Computed values

crystal & system & method & remark & result \\
\hline
gas-phase reaction between RuO$_4$ and H$_2$O yielding the addition product RuO$_3$(OH)$_2$ & - & transition-state theory with Eckart tunneling on ωB97M-V//ωB97X-D3(BJ) & not checked against measurements; may be far slower at low pressure & decadic logarithm of the reaction rate constant in cm³ per molecule per second at 100 °C in the high-pressure limit -31.4; decadic logarithm of the reaction rate constant in cm³ per molecule per second at 200 °C in the high-pressure limit -27.5; decadic logarithm of the reaction rate constant in cm³ per molecule per second at 300 °C in the high-pressure limit -24.8; decadic logarithm of the reaction rate constant in cm³ per molecule per second at 400 °C in the high-pressure limit -23.0 \\
gas-phase protolysis Ru(C2H5)Cp(CO)2 + CH3OH → Ru(CH3O)Cp(CO)2 + C2H6 & - & transition-state theory with Eckart tunneling on PBE0-D3(BJ)//ωB97X-D3(BJ) & the same calculation in ωB97M-V missed its lab check on rates & decadic logarithm of the reaction rate constant in cm³ per molecule per second at 100 °C in the high-pressure limit -42.5; decadic logarithm of the reaction rate constant in cm³ per molecule per second at 200 °C in the high-pressure limit -36.7; decadic logarithm of the reaction rate constant in cm³ per molecule per second at 300 °C in the high-pressure limit -32.8; decadic logarithm of the reaction rate constant in cm³ per molecule per second at 400 °C in the high-pressure limit -30.1 \\
the gas-phase oxygen transfer MoO2(acac)2 + CO → MoO(acac)2 + CO2 & acac: acetylacetonate & transition-state theory with Eckart tunneling on ωB97M-V//ωB97X-D3(BJ) & this method missed its lab check on rates; spin-contaminated & decadic logarithm of the reaction rate constant in cm³ per molecule per second at 100 °C in the high-pressure limit -32.2; decadic logarithm of the reaction rate constant in cm³ per molecule per second at 200 °C in the high-pressure limit -28.4; decadic logarithm of the reaction rate constant in cm³ per molecule per second at 300 °C in the high-pressure limit -25.8; decadic logarithm of the reaction rate constant in cm³ per molecule per second at 400 °C in the high-pressure limit -23.9 \\
gas-phase conversion of WOCl$_4$ to WO(HCOO)Cl$_3$ via protonolysis by HCOOH with release of HCl & - & transition-state theory with Eckart tunneling on PW6B95-D3(BJ)//ωB97X-D3(BJ) & the same calculation in ωB97M-V missed its lab check on rates; overstated, as the saddle lies below the reactants & decadic logarithm of the reaction rate constant in cm³ per molecule per second at 100 °C in the high-pressure limit -13.5; decadic logarithm of the reaction rate constant in cm³ per molecule per second at 200 °C in the high-pressure limit -13.6; decadic logarithm of the reaction rate constant in cm³ per molecule per second at 300 °C in the high-pressure limit -13.6; decadic logarithm of the reaction rate constant in cm³ per molecule per second at 400 °C in the high-pressure limit -13.6 \\
gas-phase reaction Ru(C2H5)Cp(CO)2 + SiF(OSiH3)3 → RuCpF(CO)2 + Si(OSiH3)3(CH2CH3) & second reactant: a molecular model of a fluoride; surface modeled: silica & transition-state theory with Eckart tunneling on r2SCAN-D4//ωB97X-D3(BJ) & not checked against measurements; part of the path wasn't followed, so the barrier may be higher & decadic logarithm of the reaction rate constant in cm³ per molecule per second at 100 °C in the high-pressure limit -45.3; decadic logarithm of the reaction rate constant in cm³ per molecule per second at 200 °C in the high-pressure limit -39.3; decadic logarithm of the reaction rate constant in cm³ per molecule per second at 300 °C in the high-pressure limit -35.4; decadic logarithm of the reaction rate constant in cm³ per molecule per second at 400 °C in the high-pressure limit -32.6 \\
gas-phase abstraction Rh(Me-amd)(CO)2 + OH → Rh(CH3NC(CH2)NCH3)(CO)2 + H2O & Me-amd: N,N'-dimethylacetamidinate & transition-state theory with Eckart tunneling on PW6B95-D3(BJ)//ωB97X-D3(BJ) & not checked against measurements; overstated, as the saddle lies below the reactants & decadic logarithm of the reaction rate constant in cm³ per molecule per second at 100 °C in the high-pressure limit -11.9; decadic logarithm of the reaction rate constant in cm³ per molecule per second at 200 °C in the high-pressure limit -12.5; decadic logarithm of the reaction rate constant in cm³ per molecule per second at 300 °C in the high-pressure limit -12.8; decadic logarithm of the reaction rate constant in cm³ per molecule per second at 400 °C in the high-pressure limit -13.0 \\
gas-phase oxidative addition of H$_2$ to IrH(CO)$_3$ to form IrH$_3$(CO)$_3$ & - & transition-state theory with Eckart tunneling on PBE0-D3(BJ)//ωB97X-D3(BJ) & the same calculation in ωB97M-V missed its lab check on rates; may be far slower at low pressure & decadic logarithm of the reaction rate constant in cm³ per molecule per second at 100 °C in the high-pressure limit -10.7; decadic logarithm of the reaction rate constant in cm³ per molecule per second at 200 °C in the high-pressure limit -10.6; decadic logarithm of the reaction rate constant in cm³ per molecule per second at 300 °C in the high-pressure limit -10.5; decadic logarithm of the reaction rate constant in cm³ per molecule per second at 400 °C in the high-pressure limit -10.4 \\
gas-phase ligand-exchange reaction SiCl(CH$_3$)$_3$ + Si$_2$H$_6$ → SiHCl(CH$_3$)$_2$ + CH$_3$SiH$_2$SiH$_3$ & - & transition-state theory with Eckart tunneling on PW6B95-D3(BJ)//ωB97X-D3(BJ) & not checked against measurements & decadic logarithm of the reaction rate constant in cm³ per molecule per second at 100 °C in the high-pressure limit -52.3; decadic logarithm of the reaction rate constant in cm³ per molecule per second at 200 °C in the high-pressure limit -44.4; decadic logarithm of the reaction rate constant in cm³ per molecule per second at 300 °C in the high-pressure limit -39.2; decadic logarithm of the reaction rate constant in cm³ per molecule per second at 400 °C in the high-pressure limit -35.6 \\
gas-phase protolysis RhCp(CO)2 + HCOOH → Rh(HCOO)(CO)2 + CpH & - & transition-state theory with Eckart tunneling on PBE0-D3(BJ)//ωB97X-D3(BJ) & the same calculation in ωB97M-V missed its lab check on rates; part of the path wasn't followed, so the barrier may be higher & decadic logarithm of the reaction rate constant in cm³ per molecule per second at 100 °C in the high-pressure limit -26.8; decadic logarithm of the reaction rate constant in cm³ per molecule per second at 200 °C in the high-pressure limit -24.4; decadic logarithm of the reaction rate constant in cm³ per molecule per second at 300 °C in the high-pressure limit -22.7; decadic logarithm of the reaction rate constant in cm³ per molecule per second at 400 °C in the high-pressure limit -21.6 \\
oxo-transfer reaction WOCl$_4$ + CO → WCl$_4$ + CO$_2$ in the gas phase & - & transition-state theory with Eckart tunneling on ωB97M-V//ωB97X-D3(BJ) & this method missed its lab check on rates; part of the path wasn't followed, so the barrier may be higher; needs a change of spin, so may be far slower; a far lower saddle may exist; strong spin-orbit coupling is left out & log10 of the high-pressure rate constant k$_∞$ (cm³ molecule⁻¹ s⁻¹) on the singlet potential energy surface at T = 100 °C -37.6; log10 of the high-pressure rate constant k$_∞$ (cm³ molecule⁻¹ s⁻¹) on the singlet potential energy surface at T = 200 °C -32.5; log10 of the high-pressure rate constant k$_∞$ (cm³ molecule⁻¹ s⁻¹) on the singlet potential energy surface at T = 300 °C -29.2; log10 of the high-pressure rate constant k$_∞$ (cm³ molecule⁻¹ s⁻¹) on the singlet potential energy surface at T = 400 °C -26.8 \\
the gas-phase protolysis Si(CH3)3(N(CH3)2) + HCl → SiCl(CH3)2(N(CH3)2) + CH4 & - & transition-state theory with Eckart tunneling on r2SCAN-D4//ωB97X-D3(BJ) & the same calculation in ωB97M-V missed its lab check on rates & decadic logarithm of the reaction rate constant in cm³ per molecule per second at 100 °C in the high-pressure limit -29.7; decadic logarithm of the reaction rate constant in cm³ per molecule per second at 200 °C in the high-pressure limit -26.4; decadic logarithm of the reaction rate constant in cm³ per molecule per second at 300 °C in the high-pressure limit -24.2; decadic logarithm of the reaction rate constant in cm³ per molecule per second at 400 °C in the high-pressure limit -22.6 \\
gas-phase ligand-exchange reaction WOF$_4$ + Si$_2$H$_6$ → WH(O)F$_3$ + SiH$_3$SiH$_2$F & - & transition-state theory with Eckart tunneling on r2SCAN-D4//ωB97X-D3(BJ) (ωB97X-V for some structures) & not checked against measurements & decadic logarithm of the reaction rate constant in cm³ per molecule per second at 100 °C in the high-pressure limit -25.7; decadic logarithm of the reaction rate constant in cm³ per molecule per second at 200 °C in the high-pressure limit -23.2; decadic logarithm of the reaction rate constant in cm³ per molecule per second at 300 °C in the high-pressure limit -21.6; decadic logarithm of the reaction rate constant in cm³ per molecule per second at 400 °C in the high-pressure limit -20.5 \\
gas-phase ligand exchange Ir(acac)(cod) + AlH3 → IrH(cod) + AlH2(acac) & acac: acetylacetonate, cod: 1,5-cyclooctadiene & transition-state theory with Eckart tunneling on PBE0-D3(BJ)//ωB97X-D3(BJ) & not checked against measurements; in ωB97M-V at 300 °C it's limited by collisions, so only an upper bound; overstated, as the saddle lies below the reactants; the pair may be trapped as a complex & decadic logarithm of the reaction rate constant in cm³ per molecule per second at 100 °C in the high-pressure limit -9.4; decadic logarithm of the reaction rate constant in cm³ per molecule per second at 200 °C in the high-pressure limit -9.3; decadic logarithm of the reaction rate constant in cm³ per molecule per second at 300 °C in the high-pressure limit -9.3; decadic logarithm of the reaction rate constant in cm³ per molecule per second at 400 °C in the high-pressure limit -9.3 \\
the gas-phase reaction CoCp(CO)2 + Si(OH)(NH2)3 → Co(OSi(NH2)3)(CO)2 + CpH & second reactant: a molecular model of a silanol on nitride; surface modeled: silicon nitride & transition-state theory with Eckart tunneling on r2SCAN-D4//ωB97X-D3(BJ) & not checked against measurements; another of the model's groups binds in the highest saddle, which may lie too low; needs a change of spin, so may be far slower & log10 of the high-pressure-limit rate constant (cm³ molecule⁻¹ s⁻¹) for the triplet pathway at 100 °C -30.0; log10 of the high-pressure-limit rate constant (cm³ molecule⁻¹ s⁻¹) for the triplet pathway at 200 °C -26.9; log10 of the high-pressure-limit rate constant (cm³ molecule⁻¹ s⁻¹) for the triplet pathway at 300 °C -24.8; log10 of the high-pressure-limit rate constant (cm³ molecule⁻¹ s⁻¹) for the triplet pathway at 400 °C -23.3 \\
the gas-phase reaction CoCp(CO) + SiF(OH)(OSiH3)2 → CoH(OSiF(OSiH3)2)Cp(CO) & second reactant: a molecular model of a silanol beside a fluoride; surface modeled: silica & transition-state theory with Eckart tunneling on PBE0-D3(BJ)//ωB97X-D3(BJ) & not checked against measurements; needs a change of spin, so may be far slower & log10 of the high-pressure rate constant k$_∞$ (cm³ molecule⁻¹ s⁻¹) on the singlet potential energy surface at T = 100 °C -30.3; log10 of the high-pressure rate constant k$_∞$ (cm³ molecule⁻¹ s⁻¹) on the singlet potential energy surface at T = 200 °C -27.8; log10 of the high-pressure rate constant k$_∞$ (cm³ molecule⁻¹ s⁻¹) on the singlet potential energy surface at T = 300 °C -26.1; log10 of the high-pressure rate constant k$_∞$ (cm³ molecule⁻¹ s⁻¹) on the singlet potential energy surface at T = 400 °C -24.8 \\
gas-phase ligand-exchange reaction TaI$_5$ + SiH$_2$Cl$_2$ → TaClI$_4$ + SiH$_2$ClI & - & transition-state theory with Eckart tunneling on r2SCAN-D4//ωB97X-D3(BJ) & not checked against measurements & decadic logarithm of the reaction rate constant in cm³ per molecule per second at 100 °C in the high-pressure limit -26.0; decadic logarithm of the reaction rate constant in cm³ per molecule per second at 200 °C in the high-pressure limit -23.7; decadic logarithm of the reaction rate constant in cm³ per molecule per second at 300 °C in the high-pressure limit -22.2; decadic logarithm of the reaction rate constant in cm³ per molecule per second at 400 °C in the high-pressure limit -21.2 \\
gas-phase reaction between MoO$_2$Br$_2$ and H$_2$ yielding the addition product MoH(O)(OH)Br$_2$ & - & transition-state theory with Eckart tunneling on CCSD(T)//ωB97X-D3(BJ) & not checked against measurements; may be far slower at low pressure; its basis overbinds saddles with such heavy atoms, so the barrier is probably too low & decadic logarithm of the reaction rate constant in cm³ per molecule per second at 100 °C in the high-pressure limit -36.1; decadic logarithm of the reaction rate constant in cm³ per molecule per second at 200 °C in the high-pressure limit -31.3; decadic logarithm of the reaction rate constant in cm³ per molecule per second at 300 °C in the high-pressure limit -28.0; decadic logarithm of the reaction rate constant in cm³ per molecule per second at 400 °C in the high-pressure limit -25.6 \\
gas-phase ligand exchange between Rh(CH₂CHCH₂)₃ and AlCl₃ to form Rh(CH₂CHCH₂)₂Cl and Al(CH₂CHCH₂)Cl₂ & - & transition-state theory with Eckart tunneling on r2SCAN-D4//ωB97X-D3(BJ) & not checked against measurements; in ωB97M-V at 300 °C it's limited by the products' separation, so only an upper bound; overstated, as the saddle lies below the reactants & decadic logarithm of the reaction rate constant in cm³ per molecule per second at 100 °C in the high-pressure limit -19.8; decadic logarithm of the reaction rate constant in cm³ per molecule per second at 200 °C in the high-pressure limit -17.2; decadic logarithm of the reaction rate constant in cm³ per molecule per second at 300 °C in the high-pressure limit -15.5; decadic logarithm of the reaction rate constant in cm³ per molecule per second at 400 °C in the high-pressure limit -14.3 \\
gas-phase reaction CoCp2 + Si(OH)(NH2)3 → Co(OSi(NH2)3)Cp + CpH & second reactant: a molecular model of a silanol on nitride; surface modeled: silicon nitride & transition-state theory with Eckart tunneling on ωB97M-V//ωB97X-D3(BJ) & not checked against measurements; another of the model's groups binds in the highest saddle, which may lie too low; needs a change of spin, so may be far slower & log10 of the second-order rate constant (cm^3 molecule^-1 s^-1) for the S = 3/2 pathway at 100 °C in the infinite-pressure limit -21.6; log10 of the second-order rate constant (cm^3 molecule^-1 s^-1) for the S = 3/2 pathway at 200 °C in the infinite-pressure limit -20.2; log10 of the second-order rate constant (cm^3 molecule^-1 s^-1) for the S = 3/2 pathway at 300 °C in the infinite-pressure limit -19.3; log10 of the second-order rate constant (cm^3 molecule^-1 s^-1) for the S = 3/2 pathway at 400 °C in the infinite-pressure limit -18.6 \\
gas-phase conversion of MoO$_2$Br$_2$ to MoO$_2$BrI via protonolysis by HI with release of HBr & - & transition-state theory with Eckart tunneling on ωB97M-V//ωB97X-D3(BJ) & this method missed its lab check on rates & decadic logarithm of the reaction rate constant in cm³ per molecule per second at 100 °C in the high-pressure limit -22.6; decadic logarithm of the reaction rate constant in cm³ per molecule per second at 200 °C in the high-pressure limit -20.6; decadic logarithm of the reaction rate constant in cm³ per molecule per second at 300 °C in the high-pressure limit -19.3; decadic logarithm of the reaction rate constant in cm³ per molecule per second at 400 °C in the high-pressure limit -18.4 \\
gas-phase silyl group transfer between Rh(CH$_2$CHCH$_2$)$_3$ and SiH$_4$ producing Rh(CH$_2$CHCH$_2$)$_2$(SiH$_3$) and CH$_3$CHCH$_2$ & - & transition-state theory with Eckart tunneling on ωB97M-V//ωB97X-D3(BJ) & not checked against measurements; part of the path wasn't followed, so the barrier may be higher & decadic logarithm of the reaction rate constant in cm³ per molecule per second at 100 °C in the high-pressure limit -21.5; decadic logarithm of the reaction rate constant in cm³ per molecule per second at 200 °C in the high-pressure limit -19.8; decadic logarithm of the reaction rate constant in cm³ per molecule per second at 300 °C in the high-pressure limit -18.7; decadic logarithm of the reaction rate constant in cm³ per molecule per second at 400 °C in the high-pressure limit -17.8 \\
gas-phase reaction Hf(MeCp)2(CH3)2 + cyclo[NHSiH2NHSiH2] → Hf(cyclo[NSiH2NHSiH2])(MeCp)2(CH3) + CH4 & second reactant: a molecular model of a silazane ring of two Si; surface modeled: silicon nitride & transition-state theory with Eckart tunneling on PBE0-D3(BJ)//ωB97X-D3(BJ) & not checked against measurements; a structure keeps a stray imaginary mode & decadic logarithm of the reaction rate constant in cm³ per molecule per second at 100 °C in the high-pressure limit -22.1; decadic logarithm of the reaction rate constant in cm³ per molecule per second at 200 °C in the high-pressure limit -21.1; decadic logarithm of the reaction rate constant in cm³ per molecule per second at 300 °C in the high-pressure limit -20.3; decadic logarithm of the reaction rate constant in cm³ per molecule per second at 400 °C in the high-pressure limit -19.8 \\
gas-phase silyl group transfer between Al(CH$_3$)$_2$Cl and Si$_2$H$_6$ producing Al(SiH$_3$)(CH$_3$)$_2$ and SiH$_3$Cl & - & transition-state theory with Eckart tunneling on r2SCAN-D4//ωB97X-D3(BJ) & not checked against measurements & decadic logarithm of the reaction rate constant in cm³ per molecule per second at 100 °C in the high-pressure limit -33.4; decadic logarithm of the reaction rate constant in cm³ per molecule per second at 200 °C in the high-pressure limit -29.4; decadic logarithm of the reaction rate constant in cm³ per molecule per second at 300 °C in the high-pressure limit -26.7; decadic logarithm of the reaction rate constant in cm³ per molecule per second at 400 °C in the high-pressure limit -24.8 \\
the gas-phase abstraction Zn(C2H5)2 + H → Zn(CH3CH)(C2H5) + H2 & - & transition-state theory with Eckart tunneling on r2SCAN-D4//ωB97X-D3(BJ) & - & decadic logarithm of the reaction rate constant in cm³ per molecule per second at 100 °C in the high-pressure limit -9.9; decadic logarithm of the reaction rate constant in cm³ per molecule per second at 200 °C in the high-pressure limit -9.9; decadic logarithm of the reaction rate constant in cm³ per molecule per second at 300 °C in the high-pressure limit -10.0; decadic logarithm of the reaction rate constant in cm³ per molecule per second at 400 °C in the high-pressure limit -10.0 \\